Computed values

Ti10Cr2Mn5C2 (space group I4/mmm)
functional: r2SCAN
bulk modulus: 113 GPa

Ac2Cu2O5 (space group P42/m)
functional: r²SCAN+U
bulk modulus: 127 GPa

Mg3Hf2Ta2O2N6H2 (space group R-3m)
functional: PBEsol
bulk modulus: 121 GPa

Mn3CdN (space group Pm-3m)
functional: r2SCAN
bulk modulus: 125 GPa

PrNiSb (space group F-43m)
functional: r2SCAN
bulk modulus: 88 GPa

CoFe3In3O10 (space group R3m)
functional: r²SCAN+U
bulk modulus: 181 GPa

MgNi3P2 (space group C2/m)
functional: r2SCAN
bulk modulus: 159 GPa

Sr4BiSbTe (space group I212121)
functional: r²SCAN+rVV10
bulk modulus: 35 GPa

HfTa2Se4 (space group Pnnm)
functional: r²SCAN+rVV10
bulk modulus: 115 GPa

LiAu6Sn9 (space group P3m1)
functional: r2SCAN
bulk modulus: 73 GPa

HfFe2Co2Al8 (space group C2/m)
functional: r2SCAN
bulk modulus: 140 GPa

VCoRhSn (space group F-43m)
functional: r2SCAN
bulk modulus: 186 GPa